{"compound": "gas-phase abstraction Pt(MeCp)(CH3)3 + CF3 → Pt(cyclo[C(CH2)CHCHCHCH])(CH3)3 + CHF3", "method": "ωB97M-V//ωB97X-D3(BJ)", "remark": "this method missed its lab check on transition metals' reaction enthalpies", "ΔHr(T = 298 K) [kJ mol⁻¹]": -58.1, "ΔG_rxn (100 °C, 1 bar) [kJ mol⁻¹]": -57.3, "ΔG_rxn (200 °C, 1 bar) [kJ mol⁻¹]": -57.7, "ΔG_rxn (300 °C, 1 bar) [kJ mol⁻¹]": -58.3, "ΔG_rxn (400 °C, 1 bar) [kJ mol⁻¹]": -58.9}
{"compound": "α-cristobalite SiO₂(101) terminated by 4.9 non-geminal single silanol groups per nm²", "system": "reaction O-SiHMe(OEt)* + O3 → O-SiMe(OEt)(OOOH)* (oxidant's insertion; following O-H* + SiHMe(OEt)2 → O-SiHMe(OEt)* + EtOH; the grafted Si is bonded to one O of the surface), 1.63 nm² supercell", "method": "transition-state theory on ωB97M-V//r2SCAN+rVV10", "remark": "not checked against measurements; one determinant describes ozone poorly", "log10[k(300 °C)/s⁻¹], starting from the adsorbed state": 6.2, "log10[k(400 °C)/s⁻¹], starting from the adsorbed state": 7.0}
{"compound": "wurtzite Al₀.₆₇Sc₀.₃₃N(0001) film sandwiched between Ti-terminated TiN(111) electrodes under short-circuit conditions", "system": "8 cation planes thick, ordered alloy with zigzag chains of the rarer cation, rock-salt TiN strained to fit the film, abrupt single-domain model, with 1 N removed and 1 O added for each outermost cation at its top interface, polarized toward the top interface", "method": "r2SCAN+rVV10", "remark": "not checked against measurements; the electrode is strained by up to 5.6%; a band edge is near the Fermi level in r2SCAN+rVV10, so carriers may spill into the film", "change in conduction band offset at the top electrode relative to the stoichiometric interface [eV]": -1.73}
{"compound": "ordered Hf₀.₅Zr₀.₅O₂", "space_group": "Pc", "system": "defect pair of a silicon atom occupying a hafnium lattice site and a nitrogen atom occupying an oxygen lattice site, +3 charge state, polar o-phase, Hf and Zr ordered on alternate (001) planes, O site with O–Hf = 2.04–2.13 Å (×2) and O–Zr = 2.17 Å (×1)", "method": "r2SCAN", "remark": "such values missed their lab check", "initial-state O 1s BE shift vs. pristine bulk (one atom, 2.9 Å from defect center) [eV]": 0.51, "initial-state O 1s BE shift vs. pristine bulk (one atom, 3.2 Å from defect center) [eV]": 0.50, "initial-state O 1s BE shift vs. pristine bulk (one atom, 3.5 Å from defect center) [eV]": 0.52, "initial-state O 1s BE shift vs. pristine bulk (one atom, 3.6 Å from defect center) [eV]": 0.70, "initial-state O 1s BE shift vs. pristine bulk (one atom, 3.7 Å from defect center) [eV]": 0.41, "initial-state O 1s BE shift vs. pristine bulk (one atom, 4.0 Å from defect center) [eV]": 0.43}
{"compound": "adsorbed HI on Rh(111) with preadsorbed PF₃ at 3.0 per nm²", "system": "supercell area of 1.01 nm²", "method": "RPBE//rev-vdW-DF2", "remark": "the same calculation in rev-vdW-DF2 missed its lab check on clean surfaces", "adsorption energy E_ads (negative = bound) [eV]": -0.05}
{"compound": "β-Si₃N₄", "space_group": "P6₃/m", "system": "defect pair of a titanium atom occupying a silicon lattice site and a carbon atom occupying a silicon lattice site, charge -3, spin 1/2, about C1 symmetry, nucleus: Si with 4 N at 1.65 to 1.75 Å, 3.08 Å from the atom with the most spin", "method": "HSE06", "net unpaired spin inside the atomic Voronoi polyhedron [electrons]": 0.004, "Ns↑ − Ns↓ in the atom's PAW sphere [electrons]": 0.002, "Np↑ − Np↓ in the atom's PAW sphere [electrons]": 0.002}
{"compound": "Si₂H₆* → 2 SiH₃* on Si-terminated CoSi₂(111) with 9.9 nm⁻² of preadsorbed Cl", "system": "supercell area of 1.12 nm²", "method": "harmonic transition-state theory on rev-vdW-DF2", "remark": "this method missed its lab check on clean surfaces' barriers; the layer has a lower arrangement that the search missed; the surface itself rearranges; the layer rearranges into a higher form than its reference, and a lower one may exist; may include a further rebuilding of the surface; no saddle, and the path may rise further", "log10(sr) at 300 °C, with sr the reactive sticking coefficient without blocking by the layer": -35.7}
{"compound": "transition state of the gas-phase ligand exchange SiH2(CH3)(N(CH3)2) + BH3 → SiH3N(CH3)2 + BH2CH3", "system": "singlet PES", "method": "ωB97X-D3(BJ)", "magnitude of the imaginary wavenumber [cm⁻¹]": 184, "Si–B distance for the extra bond between the two reactants [angstrom]": 2.39, "order of the additional silicon-boron bond between the two reacting species from Mayer analysis": 0.25, "net Hirshfeld charge on the first reactant moiety [e]": 0.21}
{"compound": "3C-GaP", "system": "palladium atom occupying a gallium lattice site, charge 0, spin 3/2, about Td symmetry, nucleus: Pd with 4 P at 2.36 Å, part of the defect and with the most spin", "method": "DD-PBE0 on HSE06 geometries", "remark": "the ground state is unsure", "net unpaired spin inside the atomic Voronoi polyhedron [electrons]": 0.859}
{"compound": "amorphous phase of In-Ga-Zn-O with 1:2:1 cation stoichiometry", "system": "Ga atom (bonded to 6 O; 3.44 Å from the defect) at an O vacancy holding two H (charge 0; as two H on metals; the missing O was bonded to 2 Ga and 1 Zn; nearest metals Zn at 1.7 Å, Ga at 1.9 Å, Ga at 2.1 Å, Ga at 3.1 Å and Zn at 3.3 Å)", "method": "r2SCAN", "remark": "such values missed their lab check; a learned potential made the glass", "⁷¹Ga quadrupole coupling C_Q (eQV_zz/h) [MHz]": -10.1, "ηQ": 0.29}
{"compound": "4H-SiC", "system": "defect pair of fluorine in an interstitial position and a scandium atom occupying a silicon lattice site, 4H polytype, charge -2, on the Si site with 4 C at 1.88 to 1.89 Å, atom: Sc with 4 C at 2.13 to 2.18 Å and 1 F at 2.21 Å, part of the defect", "method": "PBEsol ΔSCF on r2SCAN geometries", "remark": "such values missed their lab check, which had only other elements", "Sc 2p core-level shift with respect to Sc_Si in the -1 charge state [eV]": -0.37}
{"compound": "N₂H₄* dissociation to 2 NH₂* on Ru(0001) pre-covered with 11.8 F atoms/nm²", "system": "supercell area of 1.02 nm²", "method": "RPBE//rev-vdW-DF2", "remark": "any barrier to entering the layer is left out", "apparent activation energy relative to the gas-phase reactant [eV]": -0.11}
{"compound": "one adsorbed O atom on an Ta(100) substrate", "method": "PBEsol", "remark": "the same calculation in r2SCAN+rVV10 missed its lab check on barriers", "Ea for hopping along the fast-diffusion direction [eV]": 0.347}
{"compound": "monoclinic ZrO₂", "space_group": "P2₁/c", "system": "iridium atom occupying a zirconium lattice site, charge -2, spin 1/2, about C1 symmetry, nucleus: O with 3 Zr at 2.05 to 2.14 Å, 3.11 Å from the atom with the most spin", "method": "HSE06", "remark": "this charge is never the stable one", "¹⁷O A_iso [MHz]": -2.88, "anisotropic ¹⁷O hyperfine coupling constant b (A∥ = a + 2b) [MHz]": -0.87, "eQV_zz/h at the ¹⁷O nucleus [MHz]": -0.71, "quadrupolar asymmetry parameter ηQ": 0.78, "net unpaired spin inside the atomic Voronoi polyhedron [electrons]": 0.005, "Np↑ − Np↓ in the atom's PAW sphere [electrons]": 0.003}
{"compound": "Si₂CN₄", "space_group": "Aea2", "system": "tantalum atom occupying a silicon lattice site, μi = μi(pure element) for every species", "method": "r2SCAN with HSE06 band edges", "remark": "not checked against measurements", "defect formation energy with EF halfway between the VBM and CBM [eV]": 1.96, "ground-state defect charge for EF − EV = Eg/2 [e]": 1}
{"compound": "MFM capacitor at 0 V (ferroelectric: tetragonal P4mm KNbO₃ (001), both electrodes: Rh (001))", "system": "NbO₂-bottom, KO-top film 16 cation planes thick, fcc Rh electrodes in-plane matched to the film, abrupt single-domain, P toward the top electrode after spontaneous reversal from the opposite direction, plane numbering increasing along P", "method": "r2SCAN+rVV10", "remark": "not checked against measurements", "average cation charge from Bader analysis in cation layer 13 [e]": 2.84, "average cation charge from Bader analysis in cation layer 14 [e]": 0.83, "average cation charge from Bader analysis in cation layer 15 [e]": 2.81, "average cation charge from Bader analysis in cation layer 16 [e]": 0.78}
{"compound": "titanium cluster (n = 5) on a monolayer MoSe₂ support", "system": "lowest-lying isomer found, unreacted with the support", "method": "r2SCAN+rVV10", "remark": "this method missed its lab check; rests on an intact structure that is metastable against reacting with the surface", "Eb = [n E_adatom/slab − E_cluster/slab − (n − 1) E_slab]/n [eV]": 1.12, "dissociation energy for loss of one atom as an isolated adatom [eV]": 1.50, "formation energy per atom relative to the bulk metal [eV]": 1.79, "cluster binding energy per atom with respect to atoms in vacuum (> 0 if bound) [eV]": 3.09, "fragmentation energy into adsorbed clusters of 3 and 2 atoms [eV]": 1.76}
{"compound": "isolated Mg(ads) at step B (triangular microfacet) of Hf(0001)", "method": "transition-state theory on RPBE with PBEsol's prefactor", "remark": "the same calculation in r2SCAN+rVV10 missed its lab check on barriers; the program warned about an electronic state", "edge-diffusion jump rate per path along the base of the step at 25 °C [s⁻¹]": 4.7e+07, "edge-diffusion jump rate per path along the base of the step at 100 °C [s⁻¹]": 4.3e+08, "edge-diffusion jump rate per path along the base of the step at 250 °C [s⁻¹]": 5.4e+09, "edge-diffusion jump rate per path along the base of the step at 400 °C [s⁻¹]": 2.2e+10}
{"compound": "elementary step SiH₃CH₃* → SiH₂CH₃* + H* on the Si-precovered (15.8 per nm²) Si-terminated PtSi(011) surface, axes b < a < c", "system": "supercell area of 1.58 nm²", "method": "optB88-vdW//rev-vdW-DF2", "remark": "the same calculation in rev-vdW-DF2 missed its lab check on clean surfaces' barriers; the surface itself rearranges; the search may have missed a lower arrangement of the layer", "activation energy (Ea) relative to the adsorbed reactant state [eV]": 0.80, "apparent activation energy relative to the gas-phase reactant [eV]": 0.39}
{"compound": "splitting of surface-bound CH₃CH₂OH into surface-bound CH₃CHOH and H on the iridium (111) surface already carrying 1.9 ethylcyclopentadienyl ligands per square nanometer", "system": "supercell area of 1.61 nm²", "method": "r2SCAN+rVV10//rev-vdW-DF2", "remark": "the same calculation in rev-vdW-DF2 missed its lab check on clean surfaces' barriers; it binds differently on the clean surface; the clean surface's cell may differ in width", "ΔEa,app (covered − clean), with gas-phase reference states [eV]": 0.17}
{"compound": "a-InZnO (In:Zn = 5:1)", "system": "O vacancy holding one H (charge 0; as H on metal; the missing O was bonded to 4 In; nearest metals In at 1.8 Å, In at 2.4 Å, In at 2.7 Å, In at 2.7 Å and Zn at 3.4 Å)", "method": "LAK on r2SCAN geometries", "remark": "not checked against measurements; a learned potential made the glass; it may ionize in a larger cell; this form is never the stable one in HSE06", "square root of the second central moment of the full EPR spectrum due to In, Ga and H hyperfine interactions [mT]": 373.0, "overall ESR hyperfine broadening from In, Ga and H nuclei (standard deviation σ, single dominant nucleus excluded) [mT]": 12.3, "normalized participation ratio of the spin density (~170-atom cell)": 0.040}
{"compound": "gas-phase proton-transfer reaction SiH₂Cl₂ + HBr → SiHBrCl₂ + H₂", "method": "ωB97X-D3(BJ)", "length of the first reactant's silicon–hydrogen bond undergoing reaction [angstrom]": 1.47, "MBO(Si–H) for the reacting bond in the first reactant": 0.94, "q_Hirshfeld(Si) in the first reactant [e]": 0.35, "separation between the H and Br atoms of the second reactant's reacting bond [angstrom]": 1.42, "H-Br Mayer BO (reacting bond, reactant 2)": 0.99}
{"compound": "hydroxylated anatase TiO₂ (001) facet with 4.7 singly coordinated OH groups per nm²", "system": "Cl atom (bonded to Zr, and to Ti of the surface; one of 3 alike) of intact adsorbed ZrCl4, surface coverage 0.78 nm⁻²", "method": "r2SCAN ΔSCF on r2SCAN+rVV10 geometries", "remark": "not checked against measurements; the real surface's full reconstruction is left out", "ΔBE(Cl 2p3/2) vs. Cl bonded to Zr in ZrCl₄(g) [eV]": -1.95, "initial-state term of ΔEB(Cl 2p3/2) relative to Cl attached to Zr in ZrCl₄ gas [eV]": -0.48, "final-state relaxation contribution to the Cl 2p3/2 chemical shift from chlorine bonded to zirconium in the free ZrCl₄ molecule [eV]": -1.47}
{"compound": "diamond-cubic Ge", "space_group": "Fd-3m", "system": "B on Ge's site next to interstitial Li, at the measured lattice, charge 0, C3v symmetry, local vibrational mode: the 3rd highest of 4, 2-fold degenerate", "method": "PBEsol", "remark": "may depend on the cell's size and k-points", "harmonic frequency [cm⁻¹]": 378}
{"compound": "wurtzite ZnO with Y on 8.33% of the cation sites and compensating vacancies on 4.17% of the cation sites", "system": "stress-free, one quasi-random Zn42Y4O48 cell, uniform polarization reversal through the layered hexagonal structure", "method": "PBEsol", "½ΔP on switching, c-axis component [μC cm⁻²]": 85.5}
{"compound": "amorphous phase of In-Ga-Zn-O with 1:4:1 cation stoichiometry", "system": "Ga atom (with a share of the trapped electrons; neighbours O at 1.88, 1.90, 2.05 and 2.14 Å; nearest metal Ga at 2.44 Å; 3.93 Å from the defect) at an O vacancy holding one H (charge -1; as H on metal; the missing O was bonded to 1 In, 2 Ga and 1 Zn; nearest metals Ga at 1.7 Å, Zn at 2.1 Å, In at 2.3 Å, Ga at 2.6 Å and Ga at 3.4 Å)", "method": "LAK on r2SCAN geometries", "remark": "such values missed their lab check; a learned potential made the glass; metals trap two of the electrons, and in HSE06 such forms are almost never as stable as charge +1; includes a lasting rearrangement of the glass", "⁷¹Ga quadrupole coupling C_Q (eQV_zz/h) [MHz]": -27.7, "ηQ": 0.45}
{"compound": "hydroxylated α-Al₂O₃(0001) surface with 15.3 bridging OH groups per nm²", "system": "band of the Al-O stretch of OH bonded to two Al (one mode per cell) at the reacting site after the step O-H* + SiCl4 → O-SiCl3* + HCl, 1.4 nm² surface cell", "method": "r2SCAN+rVV10", "remark": "not checked against measurements; the product may have lower forms; less sure, as it couples to atoms that were held", "out-of-plane IR intensity per cell [km/mol]": 23}
{"compound": "Cd interstitial in a-Si₃N₄", "system": "mean of per-cell minimum-energy sites", "method": "DD-PBE0 on r2SCAN geometries", "remark": "not checked against measurements; a learned potential made the glass; the guest binds to a flaw of the glass in some cells", "trap level Et − Ev (2+/0) [eV]": 2.26}
{"compound": "gaseous V(OH)(OEt)3", "system": "name: triethoxo(hydroxo)vanadium", "method": "ωB97M-V//ωB97X-D3(BJ)", "ΔE_relax (cation, neutral geometry → cation geometry) [eV]": -0.79, "energy change on structural relaxation of the anion after vertical electron attachment [eV]": -0.88}
{"compound": "reaction Ni(Me-amd)2* → Ni(CH3NC(CH3)NCH2)(Me-amd)* + H* on Ni/Si-terminated NiSi(111) precovered with 2.6 Si per nm²", "system": "1.54 nm² cell, Me-amd: N,N'-dimethylacetamidinate", "method": "harmonic transition-state theory on rev-vdW-DF2", "remark": "this method missed its lab check on clean surfaces' barriers; the saddle has no imaginary mode on a rigid slab; DFT didn't follow the whole path; may be too fast, as any rise to the separated fragments isn't counted", "log₁₀ of the surface reaction probability per collision from the gas phase at 300 °C": 0.0}
{"compound": "BAs", "space_group": "F4̄3m", "system": "interstitial lithium at the 30° Shockley partial with an boron core, Burgers vector 1/6⟨112⟩, line along ⟨110⟩, glide plane (111), core structure: glide set, with its core atoms paired along the line, one defect per 13.5 Å of line", "method": "r2SCAN", "dNN(Li), bulk, q = +1 [angstrom]": 2.12, "Löwdin charge of Li in the bulk, charge state +1 [e]": 0.77}
{"compound": "bimolecular gas-phase insertion step SiCl₂ + SiH(CH₃)₃ → CH₃Si(CH₃)₂SiHCl₂", "method": "ωB97X-D3(BJ)", "ΔSr(T = 298 K, P = 1 bar) [J/(mol K)]": -159.2, "zero-point vibrational energy contribution to the heat of reaction [kJ mol⁻¹]": 6.4}